Calculated properties

crystal & space group & case & method & remark & result \\
\hline
Mn3WO6 & R-3 & - & HSEsol & not the ground state & onset of strong absorption (10 per μm) 2.596 eV; reflectance at 589 nm 19.84 %; refractive index at 589 nm 2.606; extinction coefficient at 589 nm 0.000; refractive index at 193 nm 2.331; extinction coefficient at 193 nm 1.027 \\
Cu5HF4 & R-3m & - & PET-MAD-S 1.6 (machine-learned potential) & - & lowest optical phonon at the zone centre (negative if imaginary) -94.28 cm⁻¹ \\
rhombohedral CrNbO$_{3}$ & R-3c, No. 167 & - & DFT-PBEsol & - & density of states within about 0.2 eV of the Fermi level 0.624 states/eV per atom; spin polarisation near the Fermi level 50.04 %; largest spin moment on one atom 3.471 μB \\
PdCo2RhO6 & R3 & R3 order with 100% unlike pairs & DFT-PBEsol & - & magnetic moment 0.10 μB/atom \\